Computed values

According to transition-state theory on r2SCAN+rVV10, bis(cyclopentadienyl)cobalt adsorbed on a full inhibitor layer of acetic acid (bound by AcOH + OH* → C2H3O2* + H2O; 3.4 per nm²), less one molecule per cell, on amorphous SiO2 with 4.1×10¹⁴ OH/cm² (1.45 nm² cell) (remark: not checked against measurements; one patch of a glass that a learned potential made; the slab has a lower form; with estimated vibrations) has an activation energy for molecular desorption from the Arrhenius equation at 250 °C of 0.50 eV, a log10 of the pre-exponential factor for molecular desorption in s⁻¹ at 250 °C of 16.2, a log10 of the molecular desorption rate constant in s⁻¹ at 150 °C of 10.2, a log10 of the molecular desorption rate constant in s⁻¹ at 250 °C of 11.4 and a log10 of the molecular desorption rate constant in s⁻¹ at 350 °C of 12.1.

According to optB88-vdW//rev-vdW-DF2, the reaction Ni(Me-amd)2(g) + 3 SiH2Cl2(g) → NiSi(s) + 2 CH3NC(CH3)NCH2(g) + 2 SiHCl3(g) + 3 H2(g) (Me-amd: N,N'-dimethylacetamidinate) (remark: this method missed its lab check, putting depositions too far uphill) has an electronic energy of reaction of 0.75 eV, a Δ_rG at 200 °C, p_i = 1 bar for every gas of -1.37 eV, a Δ_rG at 300 °C, p_i = 1 bar for every gas of -1.73 eV and a Δ_rG at 400 °C, p_i = 1 bar for every gas of -2.10 eV.

At the LDA level, perovskite SrTiO3 ((001) film clamped to the lattice of SrMoO3, space group Ima2) (remark: not checked against measurements) shows a strain energy relative to the unstrained cell of 28.0 meV per formula unit, an average in-plane stress (tensile positive) of 4.3 GPa and an applied biaxial strain (positive for tension) of 1.70 %.

At the transition-state theory on HSE06-D3(BJ)//r2SCAN+rVV10 level, TiI4 adsorbed on Si(100)-(2×1), with one H on each dimer atom (1.18 nm² cell) (remark: not checked against measurements) shows a log10 of the molecular desorption rate constant in s⁻¹ at 150 °C of 9.0, a log10 of the molecular desorption rate constant in s⁻¹ at 250 °C of 10.6, a log10 of the molecular desorption rate constant in s⁻¹ at 350 °C of 11.6 and a log10 of the molecular desorption rate constant in s⁻¹ at 450 °C of 12.4.

According to HSE06 on r2SCAN geometries, an In atom (bonded to 6 O at 2.09 to 2.27 Å) in a-In-Ga-O (cation ratio In:Ga = 1:1) (defect-free, quenched sample 3) (remark: such values missed their lab check, which had only other elements; a learned potential made the glass) has a ¹¹⁵In nuclear quadrupole coupling constant (C_Q) of 198 MHz.

At the transition-state theory on r2SCAN+rVV10 level, the reaction HfCp(NMe2)3 → Hf(C5H5)(NMe2)2* + NMe2* (HfCp(NMe2)3 = (cyclopentadienyl)tris(dimethylamido)hafnium) at a full inhibitor layer of 3-hexyne (bound by hexyne → C6H9* + ½ H2; 2.7 per nm²), less one molecule per cell, on Cu(111) (clean surface) (1.48 nm² cell, gas at 10 Pa) (remark: not checked against measurements; an unconfirmed saddle; the inhibitors move aside, over an unknown barrier; with estimated vibrations) shows a lg(A/s⁻¹) for the forward reaction of the adsorbed reactant, T = 250 °C of 9.8 and a decadic logarithm of the rate coefficient in s⁻¹ for reaction out of the adsorbed state at 250 °C of -6.8.

At the ωB97M(2) with measured sublimation enthalpies and rev-vdW-DF2's formation energy of the solid level, the reaction Sc(Me-amd)Cp2(g) + 23/4 [AlH(CH3)2]2(g) → Al3Sc(s) + 12/5 AlCp(g) + 61/10 Al(CH3)3(g) + 2 HCN(g) + 59/10 H2(g) + 47/10 CH4(g) (Me-amd: N,N'-dimethylacetamidinate) (remark: the same calculation in ωB97M-V missed its lab check) shows a reaction enthalpy at 298 K of 8.12 eV.

At the LAK on r2SCAN geometries level, an O atom (bonded to 2 Ga and 1 Zn; 3.09 Å from the defect) at an O vacancy holding one H (charge -1; as H on metal; the missing O was bonded to 1 In, 1 Ga and 2 Zn; nearest metals Ga at 1.9 Å, Zn at 2.0 Å, In at 2.2 Å, Zn at 2.7 Å and Ga at 3.5 Å) in a-InGaZnO4 (low density, 5.53 g/cc) (remark: such values missed their lab check; a learned potential made the glass; it may ionize in a larger cell; metals trap two of the electrons, and in HSE06 such forms are almost never as stable as charge +1) shows an electric quadrupole coupling constant C_Q of the O-17 nucleus of 4.70 MHz.

At the r2SCAN level, an O atom (bonded to 1 In and 3 Zn; 3.65 Å from the defect) at interstitial H (charge +1; as a hydroxyl; nearest metals Zn at 2.3 Å, Zn at 2.5 Å, In at 2.7 Å, Zn at 2.7 Å and In at 2.9 Å) in a-In-Zn-O (cation ratio In:Zn = 1:1) (remark: not checked against measurements; a learned potential made the glass; includes a lasting rearrangement of the glass; without the cell's charged background, about 0.2 eV higher per unit of positive charge; with the core hole its sign may differ) shows an initial-state chemical shift of the O 1s binding energy from its mean in the defect-free film of 0.13 eV and an initial-state O 1s core-level binding energy shift relative to the same atom in the defect-free structure of 0.05 eV.

At the LDA level, Hf0.5Zr0.5O2:Ti (Pca2₁, Ti on 6.25% of cation sites) (clamped to the polar phase's (001) plane at -2% biaxial strain, in its own lowest orientation, one quasi-random Hf15Zr15Ti2O64 cell) (remark: not checked against measurements) shows an energy referenced to the polar Pca21 film of -22.6 meV per formula unit.

According to ωB97M-V/SMD//B3LYP-D4 with no outer waters, [PtCl2(OH)4]2− in water (octahedral, singlet) has an E_HOMO of -9.216 eV, a lowest unoccupied molecular orbital (LUMO) energy (state may be diffuse) of 0.305 eV, a ΔG_solv (implicit solvent) of -829.4 kJ mol⁻¹ and a molecular dipole moment referenced to the center of mass of 2.41 D.

At the r2SCAN+rVV10 level, the reaction RuCpEt(CO)2 → Ru(C5H5)Et(CO)* + CO* (RuCpEt(CO)2 = dicarbonyl(cyclopentadienyl)(ethyl)ruthenium) on bare C54-TiSi2(001) (1.57 nm² cell) (remark: not checked against measurements; other bonds change too; the slab has a lower form) shows a reaction energy from the separated reactants to the adsorbed products of -2.83 eV.

At the PBEsol level, wurtzite AlN with La on 16.7% of the cation sites ((0001) film at 0% biaxial strain, one quasi-random Al40La8N48 cell, uniform polarization reversal through the layered hexagonal structure) (remark: not checked against measurements) shows a ferroelectric switching barrier of 410.4 meV per formula unit, a reaction energy of polarization switching, E_final − E_initial, without dopant rearrangement of 10.5 meV per formula unit and a P_s = ΔP/2 along the c axis of 121.1 μC/cm².

According to r2SCAN, an In atom (bonded to 5 O; 2.51 Å from the defect) at interstitial H (charge -1; as a hydroxyl; nearest metals In at 2.5 Å, In at 2.6 Å, Zn at 2.6 Å, Zn at 2.8 Å and In at 2.9 Å) in amorphous In-Ga-Zn oxide (In:Ga:Zn = 1:1:2) (remark: such values missed their lab check, which had only other elements; a learned potential made the glass; metals trap two of the electrons, and in HSE06 such forms are almost never as stable as charge +1) has a ¹¹⁵In nuclear quadrupole coupling constant (C_Q) of 147 MHz and a η (EFG) of 0.62.

According to RPBE//rev-vdW-DF2, chd ligand loss on Ir(111) (IrO(chd)* → IrO* + chd*) (chd: 1,3-cyclohexadiene) (remark: this method puts whole depositions too far uphill) has an energy change of the surface reaction, each species adsorbed on its own of -0.74 eV.

According to optB88-vdW//rev-vdW-DF2, W(CH3NCH2) adsorbed on Si-terminated tetragonal WSi2(112) (remark: the same calculation in rev-vdW-DF2 missed its lab check) has a formation energy w.r.t. W(s) + CH4(g) + NH3(g) + H2(g) of 1.77 eV.

According to rev-vdW-DF2 on r2SCAN+rVV10 geometries, the reaction Si-C + H2O → Si-OH + H-C of one molecule with one Si-C bond in hydrogenated amorphous silicon carbonitride (SiCN:H) with 39% H (modelled as Si36N22C28H54) (lowest found in a search over such bonds) (remark: barely checked against measurements; the glass is a bond-switching model; probably about 0.2 eV too low, to judge by coupled cluster on molecules) has a barrier height ΔE‡ relative to the infinitely separated molecule and glass of 0.63 eV.

According to transition-state theory on HSE06-D3(BJ)//r2SCAN+rVV10, the reaction O-H* + MoO2Cl2 → O-MoO2Cl* + HCl at a full inhibitor layer of hexamethyldisilazane (bound by SiMe3(NHSiMe3) + H* → SiC3H9* + SiC3H11N; 2.7 per nm²) on amorphous Al2O3 with 7.2×10¹⁴ OH/cm² (1.11 nm² cell, gas at 10 Pa) (remark: not checked against measurements; from a constrained structure, not a true saddle; one patch of a glass that a learned potential made; the products lie above the transition state; the slab has a lower form; with estimated vibrations) has an activation energy of the reaction from the adsorbed state, from the local Arrhenius slope at 400 °C of 0.49 eV, a decadic logarithm of the rate coefficient in s⁻¹ for reaction out of the adsorbed state at 400 °C of 9.5 and a log10 of the reactive sticking coefficient at 400 °C of -3.8.

According to PBEsol on HSE06 geometries, carbon replacing nitrogen in 2H-AlN (charge +2, spin 1/2, about Cs symmetry, nucleus: Al with 3 N at 1.84 to 1.89 Å and 1 C at 2.30 Å, 2.3 Å from the atom with the most spin, mean of 2 alike) (remark: this charge is never the stable one; the ground state is unsure; the isotropic part lacks core polarization) has a ²⁷Al Fermi contact coupling A_iso of 30.5 MHz and an axial part b of the aluminum-27 hyperfine interaction (A∥ = A_iso + 2b) of 7.66 MHz.

At the r2SCAN+rVV10 level, an isolated slab with 5 metal-atom layers built from bulk ferroelectric Pca21 ZrO2 in the (111) orientation (polar axis c, with 1 × (O replaced by N on the positive face and O replaced by F on the negative face) per 46 Å² cell) (remark: not checked against measurements) shows an avg. F bond length (F CN = 2, negative polar face) of 2.19 Å, an average Bader charge of 2-fold cation-coordinated fluorine at the negatively polarized surface of -0.79 e, an avg. O bond length (O CN = 2, negative polar face) of 2.00 Å, an average Bader charge of 2-fold cation-coordinated oxygen at the negatively polarized surface of -1.27 e, an avg. O bond length (O CN = 3, negative polar face) of 2.16 Å and an average Bader charge of 3-fold cation-coordinated oxygen at the negatively polarized surface of -1.33 e.

According to harmonic transition-state theory on r2SCAN+rVV10//rev-vdW-DF2, the reaction CoCp(CO)2* + O* → Co(cyclo[CCHCHCHCH])(CO)2* + OH* on Co(0001) (remark: the same calculation in rev-vdW-DF2 missed its lab check on barriers; its magnetic state may differ from rev-vdW-DF2's) has a log10 of the forward reaction rate per site in s⁻¹ at unit coverages and 200 °C of 3.4, a log10 of the forward reaction rate per site in s⁻¹ at unit coverages and 300 °C of 5.1, a log10 of the forward reaction rate per site in s⁻¹ at unit coverages and 400 °C of 6.3 and a 300 °C reverse rate constant per site at unit coverages, log10(k/s⁻¹) of 4.9.

At the r2SCAN level, interstitial Li in monoclinic HfO2 [P21/c] (net spin 1 μB at charge 0 and 0 μB at charge -1) (remark: one charge is never the lowest (negative U); one charge would lose its carrier to a band; the host also self-traps holes; such values missed their lab check) shows an emission linewidth at 0 K for hole capture by the -1 charge state of 0.46 eV.

At the r2SCAN on r2SCAN+rVV10 geometries level, the reaction P-O + H2O → P-OH + H-O of one molecule with one P-O bond in amorphous Si28B6P4O75 (BPSG, 3 B : 2 P : 14 Si) (at one 1.57 Å bond picked as typical, with the attacked P bonded to 4 O, and the leaving O to 1 P and 1 Si at an angle of 127° to the bond) (remark: not checked against measurements; the glass is a bond-switching model; other bonds change too) shows an energy of the pre-reaction complex relative to the gas-phase molecule and the bare glass of -0.22 eV.

At the PBEsol with a finer k-mesh on r2SCAN+rVV10 geometries level, a shorted capacitor of polar (Pca21) Hf0.5Zr0.5O2 (001) between W(110) electrodes (8 cation planes thick, ordered alloy, bcc W strained to fit the film, abrupt single-domain model, polarization counted from cubic fluorite, with 1/2 N added for each outermost cation at its top interface, at the bottom electrode) (remark: the same calculation in r2SCAN+rVV10 missed its lab check; includes any change in the interface's bonding) shows a change in electron Schottky barrier height on polarization reversal (P away from minus toward the electrode) of -0.26 eV.

At the r2SCAN+rVV10 level, a single Mo adatom on Ru(0001) with 0.25 ML In substituted into the top layer (remark: this method missed its lab check on metal adatoms; the slab's magnetism may be an artefact; the added element's arrangement is assumed) shows an E_ad, free-atom reference (negative for exothermic adsorption) of -4.801 eV.

According to harmonic transition-state theory on optB88-vdW//rev-vdW-DF2, the reaction Co(CH3C(CH2)CH3)Cl* → CoCl* + CH3C(CH2)CH3* on Al/Co-terminated CoAl(110) (remark: the same calculation in rev-vdW-DF2 missed its lab check on barriers; the saddle has no imaginary mode on a rigid slab; the program warned about an electronic state) has a log₁₀ of the forward rate constant k_f (s⁻¹) at 200 °C of 4.6, a log₁₀ of the forward rate constant k_f (s⁻¹) at 300 °C of 5.9 and a log₁₀ of the forward rate constant k_f (s⁻¹) at 400 °C of 6.8.

At the B2GP-PLYP-D3(BJ)//ωB97X-D3(BJ) level, the gas-phase dissociation SnMe3(dmp) → SnMe3 + dmp (dmp: 3-dimethylaminopropyl) (remark: not checked against measurements) shows a bond dissociation energy at 0 K of 2.93 eV.

According to rev-vdW-DF2, atomic H adsorbed on Mo(110) precovered with 12.5 NH per nm² (1.12 nm² cell) has a d(H_ads–Mo_surf), shortest of 1.91 Å.

At the HSE06 on r2SCAN geometries level, an O atom (bonded to 1 Ga and 3 Zn; 3.90 Å from the defect) at an O vacancy (charge +2; the missing O was bonded to 1 Ga and 3 Zn; nearest metals Zn at 2.0 Å, Zn at 2.5 Å, Zn at 2.7 Å, Ga at 2.8 Å and Ga at 3.1 Å) in amorphous multicomponent oxide with In, Ga and Zn cations in a mole ratio of 1:3:6 (remark: such values missed their lab check; a learned potential made the glass; includes a lasting rearrangement of the glass) shows an electric quadrupole coupling constant C_Q of the O-17 nucleus of -3.90 MHz.

According to LAK, Zr2Ag [I4/mmm, tetragonal] (r2SCAN structure) has a G/A (ballistic) across (001) of 0.412 ×10¹⁵ S/m², a G/A (ballistic) across (100) of 0.417 ×10¹⁵ S/m², a G/A (ballistic) across (110) of 0.397 ×10¹⁵ S/m², a G/A (ballistic) across (101) of 0.414 ×10¹⁵ S/m² and a G/A (ballistic) across (111) of 0.402 ×10¹⁵ S/m².

According to PBE0-D3(BJ)/SMD//B3LYP-D4, the attack of F⁻(aq) that cleaves the Hf–O linkage in HfF3–OSi(OH)3 (a molecular model of hafnium silicate) (3 further explicit waters, etchant at 1 mol/L, a path on which the metal first binds the new group) (remark: this method missed its lab check; no saddle was found, so a constrained structure stands in for it; includes the metal's uptake of water; the metal may hold too few waters; forms with a further bridge, which can be much lower, were left out) has a Gibbs free energy of TS3 (Hf-O bond cleavage) relative to the separated reactants at 25 °C of -57.8 kJ mol⁻¹.

At the optB88-vdW//rev-vdW-DF2 level, SiCl2N(C(CH3)(NCH3))(CH3)* → Me-amd* + SiCl2* on Ni-terminated δ-Ni2Si(100) (b < a < c) (Me-amd: N,N'-dimethylacetamidinate) (remark: not checked against measurements) shows an energy change of the surface reaction, each species adsorbed on its own of 0.26 eV.